Computed values

r2SCAN+rVV10 gives monoclinic (P21/c) Hf0.5Zr0.5O2 (clamped to the polar phase's (111) plane at -2% biaxial strain, in its own lowest orientation, one quasi-random Hf16Zr16O64 cell) (remark: the monoclinic phase is strongly distorted) a volume per cation site of 34.49 Å³ and a mean in-plane stress (positive if tensile) of -3.0 GPa.
r2SCAN+rVV10 gives Si(100)-(2×1), with one H on each dimer atom, after adsorbing 3.4 HF per nm² (1.18 nm² cell) (remark: a rebuilt layer, which a real surface needn't reach) a mean Bader charge before the modification (surface Si bonded to 1 H of the added atoms) of 0.51 e, a mean Bader charge after the modification (surface Si bonded to 1 H of the added atoms) of 1.21 e, a mean length of the intact back bonds to Si before the modification (surface Si bonded to 1 H of the added atoms) of 2.358 Å and a mean length of the intact back bonds to Si after the modification (surface Si bonded to 1 H of the added atoms) of 2.337 Å.
rev-vdW-DF2 gives BN(C(CH3)(NCH3))(CH3)* → Me-amd* + B* on Cu(111) (Me-amd: N,N'-dimethylacetamidinate) a B-N distance in the transition state (breaking bond) of 2.53 Å, a magnitude of the transition state's imaginary frequency (rigid slab) of 86 cm-1, a net Bader charge on the adsorbate in the transition state of -0.42 e and a zero-point correction to the forward barrier of -0.05 eV.
detailed balance with unit sticking on optB88-vdW//rev-vdW-DF2 gives adsorbed Co(CO)4 on Co(0001) (remark: the same calculation in rev-vdW-DF2 missed its lab check on binding energies; a ligand is bound by another atom than usual) a log10 of the desorption rate constant in s⁻¹ (200 °C) of -16.0, a log10 of the desorption rate constant in s⁻¹ (300 °C) of -9.7 and a log10 of the desorption rate constant in s⁻¹ (400 °C) of -5.3.
transition-state theory on r2SCAN+rVV10 gives the reaction O-H* + MoO2Cl2 → O-MoO2Cl* + HCl at a full inhibitor layer of butylphosphonic acid (bound by BuPO3H2 + OH* → PC4H10O3* + H2O; 4.5 per nm²) on hydroxylated m-ZrO2(-111) slab carrying 4.5 bridging OH per nm² (at a gas pressure of 10 Pa, in a 1.33 nm² simulation cell) (remark: not checked against measurements; from a constrained structure, not a true saddle; the final products' energy is unknown; the reference layer relaxed to a lower form; with estimated vibrations) a log10 of the net rate per site in s⁻¹, ignoring competing reactions (250 °C) of -29.9, a log10 of the net rate per site in s⁻¹, ignoring competing reactions (400 °C) of -23.6 and a log10 of the net rate per site in s⁻¹, ignoring competing reactions (550 °C) of -19.6.
rev-vdW-DF2//r2SCAN+rVV10 predicts that MoO2Cl2 adsorbed on bare rutile-phase TiO2(110) (coverage 0.87 per nm², reacted: split into MoO2Cl (on O and Ti) and Cl (on Ti), 1 Mo-Cl bond opened) (remark: not checked against measurements; depends on the slab's thickness; other products may be lower) has a reactive adsorption energy from the gas (negative if exothermic) of -1.65 eV.
r2SCAN+rVV10 gives bis(ethylcyclopentadienyl)ruthenium adsorbed on a full inhibitor layer of 1,2,4-triazole (bound by triazole + NH2* → C2H2N3* + NH3; 3.4 per nm²), less one molecule per cell, on a-Si3N4 with 4.3 NH2/nm² and 4.3 NH/nm² (1.16 nm² of surface per supercell) (remark: not checked against measurements; one patch of a glass that a learned potential made; the slab has a lower form) a molecular adsorption energy (negative if bound) of -1.12 eV.
HSE06 on r2SCAN+rVV10 geometries predicts that wurtzite-type AlN with gadolinium substituted on 16.7% of the cation sites (ε = -1% (biaxial), (0001) film, Al40Gd8N48 SQS supercell, collective wurtzite-to-wurtzite inversion via the layered-hexagonal geometry) (remark: not checked against measurements) has a switching barrier of 486.8 meV per formula unit.
RPBE predicts that Cl_Cu at the (112)[1-10] symmetric tilt grain boundary in θ-CuAl2 (Γ = 1/0.83 atoms/nm²) (remark: not checked against measurements; the solute relaxes over 1 Å off that site) has a segregation energy from a substitutional site in bulk CuAl2 (negative if bound) (most stable site) of -1.33 eV.
r²SCAN gives a Zn atom (neighbours O at 1.85, 1.86 and 1.92 Å; nearest metal Zn at 3.07 Å; 2.48 Å from the defect) at an O vacancy (charge +1; the missing O was bonded to 1 In and 3 Zn; nearest metals Zn at 1.9 Å, Zn at 2.4 Å, In at 2.4 Å, Zn at 2.5 Å and In at 3.3 Å) in amorphous In-Zn oxide (In:Zn = 2:1) (remark: a learned potential made the glass; this form is never the stable one in HSE06) a net s spin on the atom (in its PAW sphere) of 0.006 electrons, a net p spin on the atom (in its PAW sphere) of 0.015 electrons and a net d spin on the atom (in its PAW sphere) of 0.011 electrons.
binary-encounter-Bethe (BEB) theory on Hartree-Fock orbitals with an ωB97M-V threshold predicts that gaseous W(NtBu)2(NMe2) (name: bis(tert-butylimido)(dimethylamido)tungsten) (remark: not checked against measurements; Hartree-Fock's electronic state may differ from DFT's) has a total electron-impact ionization cross section at 8 eV of 0.116 Å², a total electron-impact ionization cross section at 10 eV of 0.490 Å², a total electron-impact ionization cross section at 12 eV of 1.64 Å², a total electron-impact ionization cross section at 15 eV of 4.58 Å², a total electron-impact ionization cross section at 20 eV of 12.5 Å² and a total electron-impact ionization cross section at 30 eV of 24.4 Å².
r2SCAN-D4//ωB97X-D3(BJ) predicts that the reaction RhH(PF3)2(g) + e⁻ → RhH(PF3)⁻(g) + PF3(g) (remark: not checked against measurements) has a thermochemical threshold energy at 0 K of 0.27 eV.
r2SCAN on r2SCAN+rVV10 geometries predicts that the adsorbed product of the step O-H* + O-BCl2* → (O)2BCl* + HCl (earlier: BCl3 binds at O-H and loses Cl as HCl) on hydroxylated α-Al2O3(0001), with 15.3 bridging OH per nm² (coverage 0.73 per nm²) (remark: the product may have lower forms) has a shift of the vacuum level by the adsorbate (relative to the adsorbate-free surface) of 0.71 eV.
rev-vdW-DF2 + harmonic transition-state theory gives near-surface O out-diffusion in Ru(0001) (O coverage 1.7 nm⁻², lowest-energy subsurface site (depth ≤ 2.15 Å) → lowest-energy adsorption site) a log10 of the rate constant in s⁻¹ (200 °C) of 8.5, a log10 of the rate constant in s⁻¹ (300 °C) of 9.4 and a log10 of the rate constant in s⁻¹ (400 °C) of 9.9.
DD-PBE0 on HSE06 geometries gives a vacancy–vacancy defect pair (V_{C}–V_{C}) in 3C-silicon carbide (space group F-43m, cubic) (3C polytype, charge +1, spin 1/2, about Cs symmetry, nucleus: Si with 3 C at 1.87 to 1.91 Å and 1 Si at 2.63 Å, with the most spin, mean of 2 alike) a net spin on the atom (in its Voronoi cell) of 0.220 electrons.
r2SCAN-D4//ωB97X-D3(BJ) predicts that the gas-phase reaction HfCl4 + Si(OH)(CH3)(OSiH3)2 → Hf(OSi(CH3)(OSiH3)2)Cl3 + HCl (second reactant: a molecular model of a silanol beside a methyl; surface modeled: a low-k organosilicate) (remark: not checked against measurements; the saddle lies below the separated products; another of the model's groups binds in the highest saddle, which may lie too low) has an activation enthalpy at 298 K (from separated reactants, singlet path) of -30.8 kJ/mol.
r2SCAN+SOC gives orthorhombic GaNi2Y2 (space group Immm, orthorhombic) (r2SCAN-relaxed structure, a < b < c) a ballistic conductance per area (across the (111) plane) of 0.548 ×10¹⁵ S/m².
DFT-LDA gives monoclinic (P21/c) HfO2 where La and Al occupy 6.25% and 6.25% of the cation sites and compensating vacancies occupy 3.12% of the O sites (stress-free, Hf28La2Al2O62 SQS supercell, one configuration) (remark: not checked against measurements) a shortest edge of the pseudocubic cell of 5.053 Å, a middle edge of the pseudocubic cell of 5.138 Å and a longest edge of the pseudocubic cell of 5.219 Å.
r²SCAN gives an In atom (neighbours O at 2.07, 2.11, 2.16 and 2.21 Å; H at 1.80 Å; nearest metal Ga at 3.03 Å; 1.6 Å from the defect) at an O vacancy holding two H (charge +2; as one H on metal and a hydroxyl; the missing O was bonded to 2 In, 1 Ga and 1 Zn; nearest metals In at 1.6 Å, Ga at 2.4 Å, In at 2.5 Å, Zn at 2.8 Å and In at 3.7 Å) in amorphous In-Ga-Zn-O (In:Ga:Zn = 4:1:1) (remark: not checked against measurements; a learned potential made the glass; without the cell's charged background, about 0.2 eV higher per unit of positive charge; with the core hole its sign may differ) an initial-state In 1s binding-energy shift (relative to its element's mean in the defect-free film) of 0.24 eV and an initial-state In 1s binding-energy shift (relative to the same atom without the defect) of 0.65 eV.
harmonic transition-state theory on RPBE//rev-vdW-DF2 predicts that the Mo(CH3)I3* + H* → MoI3* + CH4* step on the (110) surface of Mo (remark: a bond is so stretched that an adsorbate may be little more than its pieces; the path may rise further; only an estimate, as no saddle converged) has a log10 of the backward rate constant in s⁻¹ (300 °C, per site at unit coverages) of 2.2.
rev-vdW-DF2 gives the band of the Al-N stretch of NH2 bonded to Al (mixed with the rock of NH2 bonded to Al; motion of the slab's own bonds; the higher in wavenumber of 2 such; one mode per cell) at the reacting site before the step N-H* + MoO2Cl2 → N-MoO2Cl* + HCl on NH2/H-terminated AlN(10-10) (one NH2 on each surface Al, one H on each surface N) (computational cell 0.9 nm² in area) a harmonic wavenumber of 745 cm-1.
LAK ΔSCF on r2SCAN geometries predicts that an Al atom (bonded to 6 O at 1.88 to 2.02 Å; 3.0 Å into the amorphous Al2O3 from the electrode's outer plane) in a stack of amorphous Al2O3 sandwiched between Mo(110) electrodes with 6.2 additional O atoms/nm² (remark: atoms' shifts narrowly missed their lab check; one small model of the interface; the stack has a lower, rebuilt form; the oxide's binding energies are probably too high) has a core-level Al 2p binding energy (from the Fermi level, calibrated to one measured line) of 75.35 eV.
HSE06 on r2SCAN geometries gives a Zn atom (bonded to 5 O; 3.87 Å from the defect) at an O vacancy (charge +2; the missing O was bonded to 2 In, 1 Ga and 1 Zn; nearest metals Zn at 2.5 Å, In at 2.5 Å, Ga at 2.7 Å, In at 2.8 Å and Zn at 3.1 Å) in amorphous InGaZnO4 (remark: such values missed their lab check; a learned potential made the glass) a quadrupole coupling C_Q of ⁶⁷Zn of 39.0 MHz.
B3LYP-D4/C-PCM gives the fourth transition state in the aqueous cleavage of the Si-N bond of Si(NH2)3-N(SiH3)2 (a cluster model of silicon nitride) by two HF (3 further explicit waters, etchant at 1 mol/L, its parts already together, associative path; at this point: 2 H transfers) a Si-N distance (bond to the leaving group) of 2.033 Å and a magnitude of the imaginary frequency of 1004 cm-1.